Computed values

formula & symmetry & system & functional & result \\
\hline
Ga5O7(OH) & P63mc & Zn on Ga's site & the study of a defect (r2SCAN, against HSE06's band edges, with one trapped carrier's self-interaction removed) & defect formation energy at mid-gap under the most favorable growth conditions 0.71 eV \\
RbKNaBiTe$_{3}$ & P2$_{1}$3, #198 & $\mathrm{H_{i}}$ & the study of a defect (r2SCAN+rVV10, against HSE06's band edges) & defect formation energy at mid-gap under the most favorable growth conditions 1.56 eV; formation energy of H_i⁺ at the VBM 0.42 eV \\
calcium metaniobate (CaNb$_{2}$O$_{6}$) & Pnma, #62 & $\mathrm{H_{i}}$ & the study of a defect (r2SCAN, against HSE06's band edges, with one trapped carrier's self-interaction removed) & defect formation energy at mid-gap under the most favorable growth conditions -0.65 eV \\
hafnium molybdenum chloride HfMo$_{3}$Cl$_{10}$ & C2/m, #12 & $\mathrm{S_{Cl}}$ & the study of a defect (r2SCAN+rVV10, against HSE06's band edges) & defect formation energy at mid-gap under the most favorable growth conditions 0.59 eV \\
Ca3PbS4 & I-43m & P on S's site & the study of a defect (r2SCAN, against HSE06's band edges, with one trapped carrier's self-interaction removed) & defect formation energy at mid-gap under the most favorable growth conditions 0.74 eV \\
AgCu$_{9}$Be$_{5}$Si$_{5}$Te$_{20}$ & I-4, #82 & $\mathrm{H_{i}}$ & the study of a defect (r2SCAN+rVV10, against HSE06's band edges) & defect formation energy at mid-gap under the most favorable growth conditions 1.56 eV \\
potassium thallium bismuth selenide K$_{2}$TlBiSe$_{3}$ & P2$_{1}$3, #198 & $\mathrm{H_{i}}$ & the study of a defect (r2SCAN+rVV10, against HSE06's band edges, with one trapped carrier's self-interaction removed) & defect formation energy at mid-gap under the most favorable growth conditions 1.37 eV \\
Li6Cu4Zn4BeSi5S20 & I-4 & Ni on Cu's site & the study of a defect (r2SCAN, against HSE06's band edges) & defect formation energy at mid-gap under the most favorable growth conditions 0.51 eV \\
AgCu2TaTe2S2 & Cmm2 & interstitial H & the study of a defect (r2SCAN, against HSE06's band edges) & defect formation energy at mid-gap under the most favorable growth conditions 1.99 eV \\
aluminum titanium tantalum oxide AlTiTaO$_{6}$ & P4$_{2}$nm, #102 & $\mathrm{F_{i}}$ & the study of a defect (r2SCAN, against HSE06's band edges) & defect formation energy at mid-gap under the most favorable growth conditions 3.16 eV; mid-gap formation enthalpy ΔH$_{f}$ of the F interstitial (Δμ_F = 0 relative to the element) 0.26 eV \\
Lu3YS6 & Fdd2 & Mg on Lu's site & the study of a defect (r2SCAN, against HSE06's band edges, with one trapped carrier's self-interaction removed) & defect formation energy at mid-gap under the most favorable growth conditions 0.58 eV \\
Tl$_{4}$SiCS$_{6}$ & P-1, #2 & $\mathrm{B_{C}}$ & the study of a defect (r2SCAN+rVV10, against HSE06's band edges, with one trapped carrier's self-interaction removed) & defect formation energy at mid-gap under the most favorable growth conditions -0.47 eV \\